Simulation summary

LDA predicts that HfAu2 [I4/mmm] has a formation energy of -0.64 eV per atom.
r2SCAN+rVV10 predicts that rhombohedral AsI3 (arsenic triiodide) [R-3] has a formation energy of -0.20 eV per atom. Measurements on AsI3 (R-3) find a formation enthalpy of -58.2 kJ/mol (D0_5, trigonal, 298 K).